DFT results

Cd5HgSe2Te4 (P3m1, No. 156), on the lattice of HgZn5Se2Te4; DFT-PBEsol; ⟨d_NN⟩ 2.578 Å; ⟨d_NN⟩ (Cd site, 4-fold coordination) 2.613 Å
AlAuIn2Sb4 (P-4m2, No. 115), on the lattice of In2GaAlSb4; DFT-PBE; ⟨d_NN⟩ 2.750 Å; ⟨d_NN⟩ (Au site, 4-fold coordination) 2.705 Å
GeSb2Se2Te2, isolated sheet, +1.5% biaxial strain in its plane; DFT-PBEsol; ⟨d_NN⟩ 2.858 Å; vertical height h between the lowest and highest atoms 10.48 Å; minimum first-shell coordination distance d_min of Te 2.966 Å; d_max from Te to its first coordination shell 3.132 Å
Ni3PdSi4 (Pm, No. 6), +3% biaxial strain in the (001) plane, other dimensions held; DFT (LDA); ⟨d_NN⟩ 2.315 Å; minimum first-shell coordination distance d_min of Si 2.254 Å; d_max from Si to its first coordination shell 2.855 Å
CrO2 (P42/mnm), on the lattice of MoO2; DFT-PBEsol; ⟨d_NN⟩ 2.016 Å; ⟨d_NN⟩ (Cr site, 6-fold coordination) 2.016 Å
ScGe2SbS5, sheet, +1% uniaxial strain along a shortest lattice vector; DFT-PBE; ⟨d_NN⟩ 2.578 Å; vertical height h between the lowest and highest atoms 12.43 Å; minimum first-shell coordination distance d_min of Ge 2.575 Å; d_max from Ge to its first coordination shell 2.915 Å; in-plane strain perpendicular to the loading direction 0.166 %
Al3Ga2InAs6 (Pm, No. 6), +1.5% shear strain between [010] and [001]; DFT-PBEsol; ⟨d_NN⟩ 2.469 Å; minimum first-shell coordination distance d_min of In 2.576 Å; d_max from In to its first coordination shell 2.607 Å
ordered Si0.75Ge0.25O2 (C2, No. 5), +2.25% shear strain between [010] and [001]; DFT-PBEsol; ⟨d_NN⟩ 1.633 Å; minimum first-shell coordination distance d_min of Si 1.618 Å; d_max from Si to its first coordination shell 1.633 Å